Computed values

With LDA, we obtain for In4BiSb3 (space group P-43m) an energy of mixing from InSb and InBi in the F-43m structure of 4.019 meV/atom and a highest zone-centre vibration of the computed cell of 176.8 cm⁻¹.